First-principles data

formula & space group & system & method & remark & result \\
\hline
anti-CdCl2-type cesium monoxide & R$\bar{3}$m & -1.2% biaxial strain in the (0001) plane & MS2 & - & reciprocal of the direction-averaged inverse hole effective mass 2.589 m0; strain energy E$_s$ 0.924 meV atom⁻¹; mean in-plane stress σ$_∥$ (positive = tensile) -0.340 GPa \\
ordered In$_{0.5}$Ga$_{0.5}$S & P$\bar{6}$m2 & - & PBE+D3(BJ) & - & reciprocal of the direction-averaged inverse hole effective mass 0.368 m0; Voigt–Reuss–Hill shear modulus 19.03 GPa; E$_{Hill}$ 47.65 GPa; second-order elastic constant C$_{11}$ 88.22 GPa; second-order elastic constant C$_{12}$ 28.19 GPa \\
ScCu$_3$Se$_3$ & R$\bar{3}$ & at 5 GPa & vdW-DF & - & reciprocal of the direction-averaged inverse hole effective mass 0.314 m0 \\
SnZnO$_2$ & P4mm & - & PBE+D3(BJ) & doubtful & reciprocal of the direction-averaged inverse hole effective mass 1.079 m0 \\
Zn3HgS2Se2 & Cm & - & PBE & - & reciprocal of the direction-averaged inverse hole effective mass 0.255 m0 \\
In$_3$GaP$_3$Sb & Pmm2 & - & r2SCAN & doubtful: the gap is so narrow that the bands may be inverted & reciprocal of the direction-averaged inverse hole effective mass 0.344 m0 \\
LuAgS$_2$ & I4$_1$/amd & +0.8% biaxial strain in the (100) plane & r2SCAN & - & reciprocal of the direction-averaged inverse hole effective mass 0.550 m0; strain energy E$_s$ 0.769 meV atom⁻¹; mean in-plane stress σ$_∥$ (positive = tensile) 0.759 GPa \\
HfPtSi & F$\bar{4}$3m & - & TASK & - & reciprocal of the direction-averaged inverse hole effective mass 0.380 m0 \\
Hf$_3$GeO$_8$ & Cmmm & at 9 GPa & r2SCAN & doubtful & reciprocal of the direction-averaged inverse hole effective mass 0.856 m0 \\
HfZrSn$_2$S$_8$ & P3m1 & -0.8% biaxial strain in the (0001) plane & PBE+D3(BJ) & - & reciprocal of the direction-averaged inverse hole effective mass 0.817 m0 \\
Cs2SnPbCl3Br3 & Pm & at 3 GPa & LDA & - & reciprocal of the direction-averaged inverse hole effective mass 0.199 m0 \\
ordered GeSe$_{0.75}$Te$_{0.25}$ & Pm & - & LDA & - & reciprocal of the direction-averaged inverse hole effective mass 0.362 m0 \\
ordered In$_{0.4}$Al$_{0.6}$As & C2 & -1% biaxial strain in the (001) plane & PBEsol & - & reciprocal of the direction-averaged inverse hole effective mass 0.192 m0; strain energy E$_s$ 1.794 meV atom⁻¹; mean in-plane stress σ$_∥$ (positive = tensile) -1.152 GPa \\
Li2GaAlO4 & C2221 & -2% biaxial strain in the (001) plane & PBE & - & reciprocal of the direction-averaged inverse hole effective mass 2.857 m0; strain energy E$_s$ 4.214 meV atom⁻¹; mean in-plane stress σ$_∥$ (positive = tensile) -2.739 GPa \\
Mg$_4$HfSnO$_8$ & C2/m & - & rVV10 & doubtful & reciprocal of the direction-averaged inverse hole effective mass 2.082 m0 \\
hexagonal mercury oxide & - & - & LDA & - & reciprocal of the direction-averaged inverse hole effective mass 0.978 m0 \\